monoclinic Pb₂Hg₂SSe₃ (Cm) by DFT (PBEsol) (remark: doubtful: the gap is so narrow that the bands may be crossed or inverted) -> theoretical direct band gap 0.763 eV
trigonal Zr₆C (P-31m) by DFT (PBEsol) -> a-axis length 5.641 angstrom, c 5.192 angstrom, crystallographic density Dx 6.493 g/cc, mean nearest-neighbour distance 2.256 angstrom
monoclinic Co₄PtNi₃ (C2/m) by MACE-MPA-0 (machine-learned potential) -> arithmetic mean of the Voigt and Reuss shear moduli 100.1 GPa, Young's modulus E in the Hill approximation 258.7 GPa, Poisson's ratio (Hill) 0.292, aggregate compressional wave velocity VP 5.634 km s⁻¹, polycrystalline shear wave velocity 3.051 km s⁻¹, elastic-constant Debye temperature TD 446.3 K
trigonal BiSF (P3m1) by DFT-LDA -> CBM effective mass 0.49 m_e
Y2Co2CAl2 (C2/m) by PET-OMat-S (machine-learned potential) -> cell volume per atom 16.8 A^3/atom
tetragonal MoRh₆Ga (P4/mmm), +2.4% uniaxial strain along [100], other dimensions held by r2SCAN meta-GGA (remark: doubtful) -> ΔE vs. the undeformed cell 10.89 meV per atom
orthorhombic Be₈HfSc₃ (Fmmm) by HSE06 hybrid DFT (remark: doubtful: it includes the strain energy of another functional's geometry) -> ΔEf -0.10 eV/atom
orthorhombic Ti₂Rh₂Co₂ZnAl (Fmm2) by DFT-LDA (remark: doubtful: it includes the strain energy of another functional's geometry) -> energy relative to the P-4m2 ordering with 100% unlike pairs 55.02 meV per atom